First-principles data

Task: estimate the LAK on r²SCAN geometries result for an O atom (bonded to 1 In, 1 Ga and 1 Zn; 2.79 Å from the defect) at interstitial H (charge -1; as H on metal; nearest metals In at 1.8 Å, In at 2.9 Å, Zn at 3.3 Å, In at 3.4 Å and Zn at 3.5 Å) in underdense amorphous InGaZnO4 of density 5.24 g/cm³ (remark: such values missed their lab check; a learned potential made the glass; usually not the lowest form at this charge).
Answer: C_Q(¹⁷O) 5.79 MHz

Task: estimate the HSE06 on r²SCAN geometries result for an O atom (bonded to 1 In and 2 Zn; 3.58 Å from the defect) at an O vacancy holding one H (charge -1; as H on metal; the missing O was bonded to 1 In and 3 Zn; nearest metals Zn at 1.8 Å, Zn at 2.1 Å, In at 2.2 Å, Zn at 2.4 Å and Zn at 3.3 Å) in amorphous indium-zinc oxide (1:1 In:Zn) (remark: such values missed their lab check; a learned potential made the glass; it may ionize in a larger cell; metals trap two of the electrons, and in HSE06 such forms are almost never as stable as charge +1).
Answer: C_Q(¹⁷O) 3.09 MHz

Q: What does LAK on r²SCAN geometries give for an O atom (bonded to 2 In, 1 Ga and 1 Zn at 1.86 to 2.23 Å) in amorphous In-Ga-Zn-O (In:Ga:Zn = 1:1:2) (no defects, quench #2) (remark: such values missed their lab check; a learned potential made the glass)?
A: The C_Q(¹⁷O) is 2.69 MHz.

Task: estimate the HSE06 on r²SCAN geometries result for an O atom (bonded to 1 In and 2 Ga; 1.71 Å from the defect) at interstitial H (charge +1; as a hydroxyl; nearest metals Ga at 2.4 Å, Ga at 2.5 Å, Ga at 2.6 Å, Ga at 2.6 Å and In at 2.7 Å) in amorphous In-Ga-Zn-O (In:Ga:Zn = 1:4:1) (remark: such values missed their lab check; a learned potential made the glass).
Answer: C_Q(¹⁷O) 4.81 MHz

Q: What does HSE06 on r²SCAN geometries give for an O atom (of a hydroxyl; neighbours Ga at 1.92 Å (which has 5 O), In at 2.18 Å (5 O); H at 0.980 Å; 0.98 Å from the defect) at interstitial H (charge +1; as a hydroxyl; nearest metals Ga at 2.5 Å, In at 2.6 Å, Zn at 2.7 Å, Ga at 2.9 Å and Ga at 3.3 Å) in amorphous In-Ga-Zn-O (In:Ga:Zn = 1:3:2) (remark: such values missed their lab check; a learned potential made the glass)?
A: The C_Q(¹⁷O) is 6.79 MHz and the ηQ is 0.77.

Q: What does LAK on r²SCAN geometries give for an O atom (bonded to 1 In and 3 Zn; 3.13 Å from the defect) at an O vacancy (charge 0; the missing O was bonded to 2 In and 2 Zn; nearest metals In at 1.4 Å, Zn at 2.1 Å, In at 2.7 Å, Zn at 3.2 Å and Zn at 3.3 Å) in amorphous indium-zinc oxide (1:3 In:Zn) (remark: such values missed their lab check; a learned potential made the glass; includes a lasting rearrangement of the glass)?
A: The C_Q(¹⁷O) is 2.36 MHz.

Task: estimate the HSE06 on r²SCAN geometries result for an O atom (bonded to 2 Ga and 1 Zn at 1.82 to 1.99 Å) in amorphous In-Ga-Zn-O (In:Ga:Zn = 1:2:1) (no defects, quench #2) (remark: such values missed their lab check; a learned potential made the glass).
Answer: C_Q(¹⁷O) 5.58 MHz

Q: What does LAK on r²SCAN geometries give for an O atom (bonded to 3 In at 2.04 to 2.16 Å) in amorphous In-Ga-Zn oxide (In:Ga:Zn = 3:1:2) (defect-free, quenched sample 4) (remark: such values missed their lab check; a learned potential made the glass)?
A: The C_Q(¹⁷O) is 4.57 MHz.

Q: What does HSE06 on r²SCAN geometries give for an O atom (bonded to 1 In, 1 Ga and 1 Zn at 1.84 to 2.05 Å) in amorphous In-Ga-Zn-O (In:Ga:Zn = 2:1:1) (no defects, quench #3) (remark: such values missed their lab check; a learned potential made the glass)?
A: The C_Q(¹⁷O) is 4.63 MHz.

Q: What does DFT-r2SCAN give for an O atom (bonded to 1 Ga and 3 Zn; 2.85 Å from the defect) at an O vacancy (charge +2; the missing O was bonded to 1 In and 3 Zn; nearest metals Zn at 2.0 Å, Zn at 2.3 Å, In at 2.4 Å, Zn at 2.6 Å and Zn at 3.3 Å) in amorphous In-Ga-Zn oxide (In:Ga:Zn = 1:1:4) (remark: such values missed their lab check; a learned potential made the glass)?
A: The C_Q(¹⁷O) is -2.41 MHz and the ηQ is 0.47.